Computed values

spinel CdIn2Se4; r2SCAN+rVV10; electric field gradient Vzz at Cd 0.00 ×10²¹ V/m²; electric field gradient Vzz at In -1.31 ×10²¹ V/m²; asymmetry parameter η of the In EFG tensor 0.00; size of the In NMR quadrupolar coupling CQ 24.4 MHz; highest pure quadrupole resonance frequency of indium 4.06 MHz; electric field gradient Vzz at Se 4.82 ×10²¹ V/m²
NiRhP6 (space group C2/m); r²SCAN; electric field gradient Vzz at Ni -2.22 ×10²¹ V/m²; asymmetry parameter η of the Ni EFG tensor 0.80; size of the Ni NMR quadrupolar coupling CQ 8.71 MHz; highest pure quadrupole resonance frequency of nickel 4.79 MHz; electric field gradient Vzz at Rh -2.29 ×10²¹ V/m²; asymmetry parameter η of the Rh EFG tensor 0.13